Calculated properties

Q: What does r2SCAN+rVV10 give for LiPd(10-10) (P-6m2)/Ba2ZnAs2(110) (Ibam)?
A: The closest atomic contact across the interface is 2.58 Å and the interface dipole is 2.86 eV.

Task: estimate the r2SCAN+rVV10 result for W(100) (Im-3m)/GeS(100) (Pnma).
Answer: closest atomic contact across the interface 2.42 Å and interface dipole 0.562 eV

Task: estimate the r2SCAN+rVV10 result for TaN(10-10) (P-6m2)/Al2O3(100) (C2/m).
Answer: closest atomic contact across the interface 1.94 Å and interface dipole 0.753 eV

Q: What does r2SCAN+rVV10 give for I41/amd Mo2N(101) on Fm-3m SnTe(110)?
A: The closest atomic contact across the interface is 2.62 Å and the interface dipole is -1.09 eV.

Q: What does r2SCAN+rVV10 give for P6/mmm HfB2(0001) on R-3m GeSb2Te4(0001)?
A: The closest atomic contact across the interface is 2.72 Å and the interface dipole is 0.386 eV.

Q: What does r2SCAN+rVV10 give for Ga2AsP(001) (P-4m2) [zincblende (100)]/La2Sn2O7(100) (Fd-3m)?
A: The closest atomic contact across the interface is 1.89 Å.

Q: What does r2SCAN+rVV10 give for BaTiO3(100) (P4mm)/ZnSiAs2(100) (I-42d), coincidence cell 3?
A: The closest atomic contact across the interface is 1.87 Å.

Q: What does r2SCAN+rVV10 give for Pm-3m Ti3InN(100) on F-43m InSb(100)?
A: The closest atomic contact across the interface is 2.74 Å and the interface dipole is -0.601 eV.

Task: estimate the r2SCAN+rVV10 result for TlBr(110) (Pm-3m)/SiO2(10-10) (P3_221).
Answer: closest atomic contact across the interface 2.24 Å

Q: What does r2SCAN+rVV10 give for SrTl(110) (Pm-3m)/Sc2Te3(001) (Fddd)?
A: The closest atomic contact across the interface is 3.04 Å and the interface dipole is -1.33 eV.

Task: estimate the r2SCAN+rVV10 result for TaN(10-10) (P-6m2)/BeS(110) (F-43m).
Answer: closest atomic contact across the interface 3.23 Å and interface dipole 0.173 eV

Q: What does r2SCAN+rVV10 give for ZnGa2Se4(100) (I-4)/GaAs(100) (F-43m)?
A: The closest atomic contact across the interface is 2.41 Å.

Q: What does r2SCAN+rVV10 give for Na(110) (Im-3m)/Ba2ZrS4(001) (I4/mmm)?
A: The closest atomic contact across the interface is 2.82 Å and the interface dipole is 0.209 eV.

Task: estimate the r2SCAN+rVV10 result for Ta(100) (Im-3m)/AgCd2GaS4(100) (Pmn2_1).
Answer: closest atomic contact across the interface 2.43 Å and interface dipole -1.07 eV

Task: estimate the r2SCAN+rVV10 result for Au(111) (Fm-3m)/ZrS3(001) (P2_1/m).
Answer: closest atomic contact across the interface 2.77 Å and interface dipole 0.381 eV

Q: What does r2SCAN+rVV10 give for Ta4AlC3(0001) (P6_3/mmc)/Cu3NbS4(110) (P-43m)?
A: The closest atomic contact across the interface is 2.50 Å and the interface dipole is -0.746 eV.

Task: estimate the r2SCAN+rVV10 result for YH2(111) (Fm-3m)/ZrO2(111) (Fm-3m), coincidence cell 2.
Answer: closest atomic contact across the interface 2.00 Å and interface dipole -0.162 eV

Q: What does r2SCAN+rVV10 give for Fm-3m Ni(111) on R-3c CaCO3(0001)?
A: The closest atomic contact across the interface is 2.05 Å and the interface dipole is 0.686 eV.

Q: What does r2SCAN+rVV10 give for Ag(110) (Fm-3m)/InVO4(001) (Cmcm), coincidence cell 2?
A: The closest atomic contact across the interface is 2.20 Å and the interface dipole is -1.25 eV.

Task: estimate the r2SCAN+rVV10 result for Sb(0001) (R-3m)/Sb2Te2Se(0001) (R-3m).
Answer: closest atomic contact across the interface 3.73 Å and interface dipole -0.128 eV

Task: estimate the r2SCAN+rVV10 result for Rh(100) (Fm-3m)/BaZrN2(001) (P4/nmm).
Answer: closest atomic contact across the interface 1.94 Å and interface dipole 3.54 eV

Task: estimate the r2SCAN+rVV10 result for Ta(110) (Im-3m)/CaWO4(001) (I4_1/a), coincidence cell 2.
Answer: closest atomic contact across the interface 1.98 Å and interface dipole 1.09 eV

Task: estimate the r2SCAN+rVV10 result for TiN(100) (Fm-3m)/SrBi2O4(100) (C2/m).
Answer: closest atomic contact across the interface 2.16 Å and interface dipole 0.764 eV

Task: estimate the r2SCAN+rVV10 result for Pm-3m ScPd3(110) on Pnma Na2S5(110).
Answer: closest atomic contact across the interface 2.25 Å and interface dipole 0.417 eV

Q: What does r2SCAN+rVV10 give for Na(100) (Im-3m)/ZrSi2(010) (Cmcm)?
A: The closest atomic contact across the interface is 2.87 Å and the contact potential difference V_CPD is -2.79 eV.

Task: estimate the r2SCAN+rVV10 result for Immm Ti3B4(001) on F-43m CdSe(110), fit 2.
Answer: closest atomic contact across the interface 2.60 Å and interface dipole -0.572 eV

Task: estimate the r2SCAN+rVV10 result for P63mc GaN(10-10) on Fdd2 PdF4(010).
Answer: closest atomic contact across the interface 1.45 Å

Task: estimate the r2SCAN+rVV10 result for La(111) (Fm-3m)/Al2O3(0001) (R-3c), coincidence cell 2.
Answer: closest atomic contact across the interface 2.53 Å and interface dipole 0.461 eV

Task: estimate the r2SCAN+rVV10 result for Cu(111) (Fm-3m)/MoS2(0001) (P6_3/mmc).
Answer: closest atomic contact across the interface 2.38 Å and interface dipole 0.417 eV

Task: estimate the r2SCAN+rVV10 result for Im-3m Na(110) on I41/amd TiO2(101).
Answer: closest atomic contact across the interface 2.22 Å and interface dipole -2.06 eV

Q: What does r2SCAN+rVV10 give for NbN(100) (Fm-3m)/ScVO4(110) (I4_1/amd)?
A: The closest atomic contact across the interface is 1.87 Å and the interface dipole is -2.00 eV.

Q: What does r2SCAN+rVV10 give for CoSn2(110) (I4/mcm)/K2Pt(111) (Fm-3m)?
A: The closest atomic contact across the interface is 2.57 Å and the interface dipole is 2.87 eV.